When Li2Ba2ZrSeS4 (C2/m, no. 12) is calculated with PBEsol, the electron band mass is 0.48 mₑ.
We ran GAM on YCd2PO6 (R-3, no. 148) and found that its electron band mass is 0.33 mₑ.
We ran PBEsol on SrCdO2 (R-3m, no. 166) and found that its electron band mass is 0.26 mₑ.
When Sc2In2AlN5 (R-3m) is calculated with LMBJ, the electron band mass is 0.64 mₑ.
We ran mBJ on AuIrS2 (R-3m) and found that its electron band mass is 0.43 mₑ.
When Li2ZnSnSeTe3 (Cm) is calculated with PBEsol, the electron band mass is 0.21 mₑ.
When SrAg2S2 (I4/mmm, no. 139) is calculated with LDA, the electron band mass is 0.12 mₑ.
When AuAlSe2 (P2/c, no. 13) is calculated with PBEsol, the electron band mass is 0.20 mₑ.